Computed values

Q: What does r2SCAN+rVV10 give for Sc4FeTe(001) surface (space group C2/c) (7.6 Å thick film) (remark: doubtful: it includes the strain energy of another functional's geometry)?
A: The E_surf is 1.39 J m⁻².

Q: What does HSE06+D3(BJ) give for an isolated sheet of Mg2VBr6 (space group C2/m) (1-layer-thick film)?
A: The highest spin magnetic moment among all atomic sites is 2.680 Bohr magnetons.

Task: estimate the HSE06 result for the neutral V_Zr defect (next to 3 C and 3 N) in Zr3NbC2N2 (space group P-6m2) (32-atom cell, μi = μi(pure element)) (remark: doubtful: it includes the strain energy of another functional's geometry).
Answer: formation energy E_f 6.00 eV

Q: What does r²SCAN give for the neutral V_Mn defect (next to 11 Mn and 1 Si) in Mn8Si (space group I4/mmm) (27-site supercell) (remark: doubtful)?
A: The mean radial shift ⟨Δr⟩ of the defect's first neighbours (negative if inward) is -0.030 angstrom and the largest displacement magnitude among host-lattice atoms is 0.175 angstrom.

Task: estimate the PBEsol result for Tl2VCl3F3 (space group Fmm2) (remark: doubtful: the cell and its end members may not have kept one structure).
Answer: mixing enthalpy with respect to Fm-3m Tl2VF6 and Fm-3m Tl2VCl6 -12.35 meV/atom

Q: What does HSE12 give for ordered In0.2Al0.8As0.6Sb0.4(010) surface (space group Cm) (8.4 Å thick film)?
A: The ionization energy is 5.69 eV.

Q: What does r²SCAN give for Zr4AuGe(101) surface (space group P4/mcc) (6.3 Å thick film)?
A: The E_surf is 1.74 J m⁻².

Task: estimate the PET-OMat-S (machine-learned potential) result for SnGeC3Si7 (space group Cm).
Answer: average volume per atom 15.5 Å³/atom

Task: estimate the r²SCAN result for an isolated sheet of PtOF2 (space group Pca21) (1-layer-thick film) (remark: doubtful: it includes the strain energy of another functional's geometry).
Answer: formation energy from the elements -1.09 eV per atom

Q: What does rVV10 give for a sheet of Ga6Te4SeS (space group Cm) (2 layers)?
A: The conduction-band effective mass is 0.27 m_e.

Task: estimate the BEEF-vdW result for Sc5Co2 (space group C2/c).
Answer: density of states within about 0.4 eV of the Fermi energy 1.149 states/eV per atom

Q: What does PBEsol give for CuZn3Ga(100) surface (space group Cmcm) (8.6 Å thick film)?
A: The workfunction is 4.62 eV.

Q: What does r2SCAN+rVV10 give for palladium ditelluride (PdTe2) (space group P-3m1)?
A: The density of states within about 0.4 eV of the Fermi energy is 0.460 states/eV per atom.

Task: estimate the r²SCAN result for Zr substituting for Sc in ScInGe2O7 (space group C2) (1 in 4).
Answer: lattice parameter a 6.740 angstrom, b-axis lattice constant 8.770 angstrom, lattice constant c 4.926 angstrom, average bond length at the dopant site (6 nearest neighbors) 2.110 angstrom and relative change in volume per atom 1.373 %

Task: estimate the HSE06 result for the neutral V_Ag defect (site 2 of 2) in AgS2 (space group Cc) (36-site supercell).
Answer: theoretical largest energy gap near the Fermi level 2.643 eV and theoretical highest occupied to lowest unoccupied eigenvalue gap 0.000 eV

Q: What does LDA give for the Sb_S defect (next to 5 Cd and 1 Sn) in Cd3SnS4 (space group P4/mmm) (1 in every 16 substituted) (remark: doubtful: it includes the strain energy of another functional's geometry)?
A: The substitution energy E_sub is 1.92 eV.